When heavily doped CdTe (F-43m) with 6.25% substitution of Te by Sb ([Sb] = 9.0×10²⁰ cm⁻³) (periodically repeated neutral impurity, at the pure host's r2SCAN+rVV10 lattice constants, SOC not included) is calculated with HSE06 on r2SCAN geometries (remark: not checked against measurements), the mean energy of the second-lowest Sb p level in the valence band (above the valence band edge) is -0.310 eV, the bottom of the second-lowest Sb p level in the valence band (above the valence band edge) is -0.330 eV, the top of the second-lowest Sb p level in the valence band (above the valence band edge) is -0.260 eV, the filling of the second-lowest Sb p level in the valence band is 77 % and the share on Sb of the second-lowest Sb p level in the valence band is 26 %.